Computed values

We ran RPBE on H diffusion along the (21-31) twin boundary in hcp Ru (remark: the same calculation in r2SCAN missed its lab check) and found that its ΔE$_{seg}$ (reference: most stable solute site in bulk Ru, negative = segregation favored) is -0.37 eV.